Calculated properties

tetragonal perovskite BTO, +1.2% uniaxial deformation along [001]
functional: GGA-PBE
lowest zone-center optical phonon frequency (negative if imaginary): -110.6 cm-1